First-principles data

ordered PbZr₀.₅Ti₀.₅O₃ (P4mm), -3% biaxial strain in the (001) plane / GGA-PBE / theoretical min. direct gap 2.826 eV
RuIr₅ (C2/m), -2.4% uniaxial strain along [001] / DFT-LDA / atomic volume 14 Å³/atom